First-principles data

Formula, Symmetry, Case, Method, Remark, Result
Hf3ZrO8, #1, "neutral V_Hf defect (site 1 of 3), supercell of 24 atoms", DFT (PBE), -, average outward movement of the atoms coordinating the defect site 0.260 Å; maximum displacement of a host atom from its unrelaxed position 0.864 Å
TaNbO5, Pm, "neutral Nb vacancy, 28-atom cell", DFT (LDA), -, average outward movement of the atoms coordinating the defect site 0.327 Å; maximum displacement of a host atom from its unrelaxed position 1.435 Å
NbWSe4, #187, "neutral V_Nb defect, supercell of 54 atoms", r2SCAN+D3(BJ), -, average outward movement of the atoms coordinating the defect site 0.069 Å; maximum displacement of a host atom from its unrelaxed position 0.138 Å
cubic SrTiO3, Pm-3m, "neutral O vacancy, 40-atom cell", DFT (PBE), -, average outward movement of the atoms coordinating the defect site 0.071 Å; maximum displacement of a host atom from its unrelaxed position 0.094 Å
GeSnO4, #31, "neutral V_O defect (next to 3 Ge), supercell of 24 atoms", DFT (PBEsol), -, average outward movement of the atoms coordinating the defect site -0.002 Å; maximum displacement of a host atom from its unrelaxed position 0.165 Å
Si3CGe2, #8, "neutral Ge_Si defect (next to 1 C), supercell of 30 atoms", DFT (PBEsol), doubtful: the result may have an error that comes from the set-up or the analysis, average outward movement of the atoms coordinating the defect site 0.058 Å
L12 MnPt3, #221, "neutral Pt_Mn defect, supercell of 32 atoms", DFT (PBE), -, average outward movement of the atoms coordinating the defect site 0.023 Å; maximum displacement of a host atom from its unrelaxed position 0.023 Å
tungsten tetraboride, #71, "neutral V_B defect, supercell of 40 atoms", DFT (PBEsol), -, average outward movement of the atoms coordinating the defect site 0.067 Å; maximum displacement of a host atom from its unrelaxed position 0.202 Å